DFT results

Crystal & Symmetry & System & Functional & Remark & Result & measured \\
\hline
orthorhombic KEuCo4P4 & Cmmm & (010) slab & RPBE & on (010), nearest to P & E_ads(dissociated N2, adjacent fragments, RPBE) -0.56 eV & - \\
monoclinic MgScHf3TiTa2N10 & Cm & - & DFT (r2SCAN) & - & calculated band gap 0.00 eV & - \\
rhombohedral Ga31SbAs8P24 & R3m & - & r2SCANh & - & volumetric mass density 4.49 g/cm^3; decomposition energy (negative if stable) 42 meV/atom & - \\
hexagonal Pd3Hg & P63/mmc & (0001) slab & RPBE & - & O adsorption energy (RPBE) 1.64 eV; OH adsorption energy using the revised PBE functional of Hammer, Hansen and Nørskov 0.91 eV; RPBE adsorption energy difference ΔE_O − ΔE_OH 0.73 eV & - \\
monoclinic Ba9Zr8TeO27 & Cm & - & DFT (r2SCAN) & - & atomic volume 15.0 Å³/atom & - \\
monoclinic Zr6C5N & C2/m & - & DFT (r2SCAN) & - & volumetric mass density 6.66 g/cm^3; decomposition energy (negative if stable) -2 meV/atom; cohesive energy per atom 7.61 eV per atom; DOS at the Fermi level 0.15 per eV per atom & - \\
cubic NiSbAs & P213 & pH: 0 & DFT (r2SCAN) & - & electrosorption potential of H in r2SCAN -0.46 V; electrosorption valency γ_H calculated with the r2SCAN functional 1; r2SCAN adsorption potential U_ads(*OH) 0.40 V; electrosorption valence γ for OH adsorption at the r2SCAN level -0.90 & - \\
trigonal ScIn2TaO6 & P312 & - & DFT (r2SCAN) & - & atomic volume 16.8 Å³/atom & - \\
orthorhombic AcRhSi3 & Cmmm & - & DFT (r2SCAN) & - & formation energy per atom -0.63 eV per atom & - \\
trigonal ScZr3Mn2Al6 & P3m1 & - & DFT (r2SCAN) & - & net magnetization 0.00 μB/atom & - \\
rhombohedral Sr2CaCd2As2Se2 & R-3m & - & DD-RSH-CAM with spin-orbit coupling & - & calculated band gap 1.94 eV & - \\
tetragonal titania & I4/m & - & DFT (PBEsol) & - & G-modulus 56 GPa; Young's modulus E 150 GPa & TiO2 (phase not stated): Young's modulus 290 GPa (ceramic); TiO2 (rutile, P42/mnm): shear modulus 111 GPa \\
triclinic Sr2PbBi2Si3O12 & P-1 & - & DFT (r2SCAN) & - & ε_inf 3.69; frequency of the softest optical mode at the Brillouin-zone center 36 cm⁻¹; highest Γ-point phonon frequency including LO–TO splitting 1018 cm⁻¹ & - \\
trigonal ordered Hg0.8Cd0.2S & P3m1 & H_{i} center & a hydrogen-like model (on r2SCAN+rVV10's band mass) & a hydrogen-like estimate & ionisation energy of the defect's deepest level with respect to the closer band edge 0.00 eV; donor level below the CBM 0.00 eV & - \\
Cu2Mg2(SO4)3 & Pbcn & - & hybrid DFT (HSE06) & - & calculated Eg (direct) 4.30 eV & - \\
orthorhombic Ni3Pt6InSn2Sb6 & Cmcm & - & DFT (r2SCAN) & - & volumetric mass density 10.86 g/cm^3; decomposition energy (negative if stable) 189 meV/atom; cohesive energy per atom 4.30 eV per atom; DOS at the Fermi level 0.40 per eV per atom & - \\
tetragonal Lu2Co3CuB4 & P-4m2 & - & DFT (r2SCAN) & - & net magnetization 0.00 μB/atom & - \\
orthorhombic Rh5IrAs3 & Amm2 & (102) slab & the study of adsorption in BEEF-vdW (on RPBE's structures) & - & standard deviation of the hydrogen adsorption energy over the BEEF-vdW ensemble 0.07 eV; standard deviation of the sulfur adsorption energy over the BEEF-vdW ensemble 0.28 eV; BEEF-vdW ensemble uncertainty in the adsorption energy difference between H and S 0.27 eV & - \\
cubic Co2HfGe & Fm-3m & compare: mixture & RPBE & - & V_RPBE 14.12 Å³/atom; RPBE enthalpy of formation ΔHf at 0 K -0.397 eV per atom; largest magnetic moment on any atom in GGA-RPBE 1.08 μB & - \\
NaBiTe2 & Fd-3m & - & r2SCAN+rVV10 & - & G-modulus 20 GPa; Young's modulus E 50 GPa & - \\
Ba4Mg(CN2)4F2 & P21/c & - & hybrid DFT (HSE06) & - & calculated band gap 4.96 eV & - \\
orthorhombic dibasic strontium phosphate & P212121 & - & derived from a search for surface states (r2SCAN) & - & surface band gap as a percentage of the bulk gap at the semi-local level 91 % & - \\
monoclinic V3Se3S & P21/m & - & DFT (r2SCAN) & - & net magnetization 0.00 μB/atom & - \\
CoPS & P213 & (100) surface & RPBE & - & H adsorption energy (RPBE) -0.38 eV & - \\